compound  symmetry  system  theory  remark  result
amorphous In-Ga-Zn oxide (In:Ga:Zn = 2:2:1)  -  O atom (of a hydroxyl; neighbours In at 2.14 Å (which has 6 O), In at 2.15 Å (5 O); H at 0.963 Å; 0.96 Å from the defect) at interstitial H (charge -1; as a hydroxyl; nearest metals In at 2.6 Å, In at 2.6 Å, In at 2.8 Å, Zn at 3.1 Å and In at 3.2 Å)  LAK ΔSCF on r2SCAN geometries  a learned potential made the glass; metals trap two of the electrons, and in HSE06 such forms are almost never as stable as charge +1; includes a lasting rearrangement of the glass; without the cell's charged background, about 0.2 eV higher per unit of positive charge  O 1s XPS binding energy shift vs. the mean over O atoms in the defect-free film 0.86 eV
amorphous mixed oxide of indium, gallium and zinc in the atomic proportions 3:1:2  -  O atom (neighbours Ga at 1.87 Å (which has 4 O), In at 2.17 Å (5 O), In at 2.21 Å (6 O); 2.96 Å from the defect) at an O vacancy (charge 0; the missing O was bonded to 1 In, 1 Ga and 2 Zn; nearest metals Ga at 1.7 Å, Zn at 1.8 Å, Zn at 1.9 Å, In at 2.6 Å and Ga at 3.3 Å)  LAK ΔSCF on r2SCAN geometries  not checked against measurements; a learned potential made the glass  O 1s XPS binding energy shift vs. the mean over O atoms in the defect-free film 0.25 eV
amorphous mixed oxide of indium, gallium and zinc in the atomic proportions 4:2:3  -  O atom (neighbours Zn at 1.88 Å (which has 4 O), Zn at 1.90 Å (4 O), Zn at 1.95 Å (4 O); 2.34 Å from the defect) at interstitial H (charge -1; as H on metal; nearest metals Ga at 1.6 Å, Zn at 2.0 Å, In at 2.7 Å, Zn at 3.0 Å and Zn at 3.3 Å)  r2SCAN ΔSCF  not checked against measurements; a learned potential made the glass; usually not the lowest form at this charge; without the cell's charged background, about 0.2 eV higher per unit of positive charge  O 1s XPS binding energy shift vs. the mean over O atoms in the defect-free film -0.16 eV
clean (110) surface of tungsten  -  O atom (bonded to C, and to 2 W of the surface) of intact adsorbed CO2, adsorption density 0.88 nm⁻²  r2SCAN ΔSCF on r2SCAN+rVV10 geometries  not checked against measurements; at best metastable, as a reacted form is lower  O 1s binding energy plus the adsorbate-free surface's work function minus the 1s binding energy of O bonded to C in gaseous CO₂ -5.24 eV; O 1s initial-state shift vs. C-bound O in CO₂(g), adsorbate-free surface work function added -0.28 eV; final-state term of ΔBE(O 1s) vs. O bonded to C in gas-phase CO₂, after adding the work function Φ of the adsorbate-free surface -4.96 eV
amorphous In-Ga oxide (In:Ga = 3:1)  -  O atom (neighbours Ga at 1.91 Å (which has 4 O), Ga at 1.98 Å (4 O), In at 2.23 Å (5 O), In at 2.27 Å (5 O)), defect-free, quenched sample 1  r2SCAN ΔSCF  not checked against measurements; a learned potential made the glass  O 1s XPS binding energy shift vs. the mean over O atoms in the defect-free film 0.95 eV
amorphous mixed oxide of indium, gallium and zinc in the atomic proportions 3:2:1  -  O atom (of those within 4 Å) whose 1s level changes most at an O vacancy holding one H (charge +1)  LAK ΔSCF on r2SCAN geometries  not checked against measurements; a learned potential made the glass; without the cell's charged background, about 0.2 eV higher per unit of positive charge; some sites include a lasting rearrangement of the glass  average O 1s chemical shift from the mean oxygen binding energy in the defect-free film (6 sites) 0.77 eV; XPS binding-energy shift of O 1s from the oxygen average in the defect-free film (lowest value among 6 sites) -0.17 eV; ΔBE(O 1s) relative to the O mean in the defect-free film (max of 6 sites) 1.57 eV
clean (111) surface of copper  -  O atom (bonded to C; O-C 1.15 Å) of intact adsorbed tricarbonyl(1,3-cyclohexadiene)ruthenium, adsorption density 1.14 nm⁻²  r2SCAN ΔSCF on r2SCAN+rVV10 geometries  not checked against measurements; at best metastable, as a reacted form is lower  core-level O 1s binding-energy shift (relative to O bonded to C in gaseous Ru(chd)(CO)3, after adding the adsorbate-free surface's work function) -1.24 eV; initial-state part of the O 1s shift (relative to O bonded to C in gaseous Ru(chd)(CO)3, after adding the adsorbate-free surface's work function) 0.89 eV; final-state (screening) part of the O 1s shift (relative to O bonded to C in gaseous Ru(chd)(CO)3, after adding the adsorbate-free surface's work function) -2.13 eV
IGZO  P2/m  vacancy–tin complex (V_In–Sn_In), Ga and Zn ordered in rows, charge -2, on the In site with 6 O at 2.15 to 2.21 Å and the In site with 6 O at 2.17 to 2.23 Å, atom: O with 1 Zn at 1.88 Å and 2 In at 2.06 Å, 2.4 Å from the defect  PBEsol ΔSCF on r2SCAN geometries  such values missed their lab check  O 1s XPS chemical shift vs. the equivalent site in the defect-free crystal -1.49 eV; O 1s core-level shift with respect to the site-averaged pristine bulk value -1.73 eV
SiO2 on Ge(001)  -  O atom (bonded to 2 Si at 1.62 to 1.63 Å with an angle of 142°; 5.1 Å into the amorphous SiO2 from the interface) in a stack  HSE06 ΔSCF  atoms' shifts narrowly missed their lab check; one small model of the interface  O 1s CLS vs. mean BE inside a-SiO₂ 0.12 eV
amorphous Al₂O₃ film on amorphous SiO₂  -  O atom (bonded to 2 Al at 1.73 to 1.74 Å with an angle of 104°; 5.4 Å into the amorphous Al2O3 from the interface) in a stack  r2SCAN ΔSCF on HSE06 geometries  atoms' shifts narrowly missed their lab check; one small model of the interface  O 1s CLS vs. mean BE inside a-Al₂O₃ -1.05 eV
amorphous oxide of In and Ga in the atomic ratio 1:1  -  O atom (of a hydroxyl; neighbours Ga at 1.95 Å (which has 5 O), In at 2.37 Å (4 O), In at 2.39 Å (6 O); H at 0.983 Å; 0.98 Å from the defect) at interstitial H (charge -1; as a hydroxyl; nearest metals Ga at 2.5 Å, In at 2.7 Å, Ga at 2.8 Å, In at 3.1 Å and Ga at 3.3 Å)  HSE06 ΔSCF on r2SCAN geometries  a learned potential made the glass; it may ionize in a larger cell; metals trap two of the electrons, and in HSE06 such forms are almost never as stable as charge +1; includes a lasting rearrangement of the glass; without the cell's charged background, about 0.2 eV higher per unit of positive charge  O 1s XPS binding energy shift vs. the mean over O atoms in the defect-free film 0.46 eV
TiN(001)/m-HfO₂(010)/TiN(001) stack with 3.7 extra O atoms per nm²  -  O atom (bonded to 1 Ti at 1.98 Å and 2 Hf at 2.05 to 2.20 Å; 2.0 Å into the monoclinic HfO2(010) from the electrode's outer plane) in a stack  PBEsol ΔSCF on r2SCAN geometries  atoms' shifts narrowly missed their lab check; one small model of the interface; the shift's zero is unsure by a few tenths of an eV  ΔEB(O 1s) relative to the m-HfO₂(010) average taken 3–5.5 Å from the metal electrode -0.47 eV; O 1s ΔBE (initial-state part, ref. mean BE in m-HfO₂(010) at 3–5.5 Å from the metal) 0.02 eV; O 1s final-state shift in BE vs. the average 3–5.5 Å from the metal in m-HfO₂(010) -0.49 eV
amorphous Ga₂O₃  -  O atom (of a hydroxyl; neighbours Ga at 2.00 Å (which has 6 O), Ga at 2.00 Å (5 O), Ga at 2.32 Å (5 O); H at 1.006 Å; 1.01 Å from the defect) at interstitial H (charge +1; as a hydroxyl; nearest metals Ga at 2.4 Å, Ga at 2.5 Å, Ga at 2.6 Å, Ga at 2.6 Å and Ga at 2.7 Å)  HSE06 ΔSCF on r2SCAN geometries  a learned potential made the glass; without the cell's charged background, about 0.2 eV higher per unit of positive charge  O 1s XPS binding energy shift vs. the mean over O atoms in the defect-free film 1.08 eV
amorphous HfO₂ film on amorphous In₂O₃  -  O atom (bonded to 2 Hf at 2.04 to 2.17 Å and 1 In at 2.32 Å; 0.3 Å into the amorphous In2O3 from the interface) in a stack  HSE06 ΔSCF  atoms' shifts narrowly missed their lab check; one small model of the interface  O 1s CLS vs. mean BE inside a-In₂O₃ -0.24 eV
a-HfO₂/a-SiO₂ capacitor with TiN(001) top and bottom electrodes and an extra 1.7 O atoms per nm²  -  O atom (bonded to 4 Hf at 2.08 to 2.49 Å; 3.6 Å from the defect's centre; 4.1 Å into the amorphous HfO2 from the electrode's outer plane) at interstitial N (2.1 Å into the amorphous HfO2 from the electrode's outer plane) in a stack  PBEsol ΔSCF on r2SCAN geometries  atoms' shifts narrowly missed their lab check; one small model of the interface; includes a wider rearrangement of the stack  O 1s CLS vs. the same atom with the defect absent -0.43 eV; O 1s core-level shift in the initial-state approximation, with respect to the same atom in the absence of the defect -0.33 eV; O 1s ΔBE, final-state part (with defect minus without, same atom) -0.10 eV
Si0.5Ge0.5(100)-(2×1), with one H on each dimer atom  -  O atom (in C2H5O; bonded to C, and to Si of the surface) of reacted MeCHO (turned into C2H5O (with H from the slab, on Si)), coverage 0.82 per nm²  HSE06 ΔSCF on r2SCAN+rVV10 geometries  not checked against measurements; one random arrangement of the alloy; other products may be lower  core-level O 1s binding-energy shift (relative to O bonded to C in gaseous MeCHO) -2.31 eV
SiO2 on Si(110)  -  O atom (bonded to 2 Si at 1.56 to 1.83 Å with an angle of 173°; 3.6 Å from the defect's centre; 3.5 Å into the amorphous SiO2 from the interface) at an O dangling bond (backed by one Si) (charge -1; 5.8 Å into the amorphous SiO2 from the interface) in a stack  PBEsol ΔSCF on HSE06 geometries  atoms' shifts narrowly missed their lab check; one small model of the interface; atoms move off their sites  O 1s CLS vs. the same atom with the defect absent -2.41 eV; O 1s core-level shift in the initial-state approximation, with respect to the same atom in the absence of the defect -2.06 eV; O 1s ΔBE, final-state part (with defect minus without, same atom) -0.35 eV
Ru(0001)/a-HfO₂/Ru(0001)  -  O atom (bonded to 2 Hf at 2.04 to 2.25 Å and 2 Ru at 2.17 to 2.21 Å; 1.7 Å into the amorphous HfO2 from the electrode's outer plane) in a stack  LAK ΔSCF on r2SCAN geometries  atoms' shifts narrowly missed their lab check; one small model of the interface; the stack has a lower, rebuilt form; the shift's zero is unsure by a few tenths of an eV  EB − ⟨EB⟩ for O 1s (average taken in amorphous HfO₂, 3–5.5 Å from the metal) -0.17 eV
adsorbate-free CoSi₂(111) cut to expose an intact Si-Co-Si sandwich layer  -  O atom (in C2F3O; bonded to C, and to Si of the surface) of reacted CF3COOH (split into OH (on Co and Si) and C2F3O (on Co and Si)), adsorption density 0.91 nm⁻²  PBEsol ΔSCF on r2SCAN+rVV10 geometries  not checked against measurements; other products may be lower  O 1s binding energy plus the adsorbate-free surface's work function minus the 1s binding energy of O bonded to C in gaseous CF₃COOH -2.39 eV
amorphous Ga-Zn oxide (Ga:Zn = 2:1)  -  O atom (neighbours Ga at 1.81 Å (which has 4 O), Ga at 1.85 Å (4 O), Ga at 2.17 Å (4 O); 2.59 Å from the defect) at an O vacancy holding one H (charge -1; as H on metal; the missing O was bonded to 3 Ga; nearest metals Ga at 1.4 Å, Ga at 1.6 Å, Ga at 2.2 Å, Ga at 3.4 Å and Zn at 3.4 Å)  HSE06 ΔSCF on r2SCAN geometries  not checked against measurements; a learned potential made the glass; metals trap two of the electrons, and in HSE06 such forms are almost never as stable as charge +1; without the cell's charged background, about 0.2 eV higher per unit of positive charge  O 1s XPS binding energy shift vs. the mean over O atoms in the defect-free film -0.18 eV
wurtzite zinc oxide  P6₃mc  mercury incorporated on the zinc sublattice, charge 0, atom: O with 3 Zn at 1.96 Å and 1 Hg at 2.24 Å, 2.2 Å from the defect  PBEsol ΔSCF on r2SCAN geometries  such values missed their lab check  change in oxygen 1s binding energy from its perfect-crystal value -0.26 eV
cubic indium oxide  -  hydrogen–vacancy complex (Hᵢ–V_In), charge -2, on the In site with 6 O at 2.13 to 2.23 Å, atom: O with 1 H at 0.99 Å and 3 In at 2.21 to 2.32 Å, 1.0 Å from the defect  HSE06 ΔSCF on r2SCAN geometries  such values missed their lab check  change in oxygen 1s binding energy from its perfect-crystal value 0.78 eV
Hf₀.₅Zr₀.₅O₂/SiO₂/Si(001)  -  O atom (bonded to 2 Zr at 2.03 to 2.09 Å and 1 Hf at 2.12 Å; 4.1 Å into the amorphous Hf0.5Zr0.5O2 from the SiO2/Hf0.5Zr0.5O2 interface nearest the channel's upper face) in a stack  HSE06 ΔSCF  atoms' shifts narrowly missed their lab check; one small model of the interface; includes this model's interface dipole  O 1s binding energy shift with respect to the average peak position within the amorphous SiO₂ on the upper surface of the channel -1.11 eV
HfO₂ on Si(001) with a nitrided SiO₂ interfacial layer  -  O atom (bonded to 2 Si at 1.65 to 1.71 Å with an angle of 142°; 2.9 Å from the defect's centre; 1.2 Å into the amorphous SiO2 from the Si/SiO2 interface at the channel's upper face) at a Si dangling bond (backed by three Si) (charge 0; spin moment 1 μB; 1.1 Å into the Si from the Si/SiO2 interface at the channel's upper face) in a stack  r2SCAN ΔSCF on HSE06 geometries  atoms' shifts narrowly missed their lab check; one small model of the interface; the mean of any spin-split line  O 1s CLS vs. the same atom with the defect absent -0.06 eV